r2SCAN+rVV10 gives ZrTiAs (I4/mmm) a bulk modulus of 148 GPa.